Computed values

crystal & symmetry & system & theory & remark & specific surface energy [J/m2] \\
\hline
ZnGa2GeN4 & I-42m & (112) surface & DFT (r2SCAN) & may be polar & 2.51 \\